Calculations on ordered MoSe$_{1.5}$S$_{0.5}$ in P3m1 with r²SCAN+rVV10 yield a formation energy of -0.8 eV/atom.

With r²SCAN, we obtain for MgHf2Pt2 in P4/mbm a formation energy of -1.0 eV/atom.

With r²SCAN, we obtain for a randomly substituted solid solution of (Ag$_{0.875}$Cu$_{0.125}$)$_2$CdSiS$_4$ in Pmn2$_1$ a formation energy of -0.6 eV/atom.

Calculations on CuCrP$_2$S$_6$ in P2$_1$/c with r²SCAN+rVV10 yield a formation energy of -0.5 eV/atom.

Calculations on a randomly substituted solid solution of GdLaSn$_2$O$_7$ in Fd$\bar{3}$m with r²SCAN yield a formation energy of -2.8 eV/atom.

Calculations on a randomly substituted solid solution of ZnSeS (S content 50.9%) in F$\bar{4}$3m with r²SCAN yield a formation energy of -0.9 eV/atom.

Calculations on CdI2-type HfSe$_2$ with r²SCAN+rVV10 yield a formation energy of -1.5 eV/atom.

With r²SCAN+rVV10, we obtain for a randomly substituted solid solution of SnSTe (Te content 90%) in Pnma a formation energy of -0.3 eV/atom.